Compound & Case & Functional & Remark & O 1s binding energy (referenced to the vacuum level of the adsorbate-free surface, calibrated to one measured line) [eV] & O 1s core-level shift with respect to the substrate line [eV] \\
\hline
hydroxylated (-111) surface of monoclinic HfO$_{2}$ with 2.3 terminal and 2.3 bridging OH groups per nm² & surface O atom (bonded to Hf, and to Hf of the adsorbate; accepting an H bond from O; level with the adsorbate-free surface's top heavy atom) beside the adsorbed product of the step O-Hf(C5H5)(NMe2)2* + O → O-Hf(C5H5)(NMe2)(NMeCH2)* + OH (earlier: HfCp(NMe2)3 binds at O-H and loses NMe2 as HNMe2), adsorbed at a surface density of 0.76 × 10¹⁴ per cm² & HSE06 ΔSCF on r2SCAN+rVV10 geometries & its lab check passed, but had no case like this; the product may have lower forms & 534.60 & -0.60 \\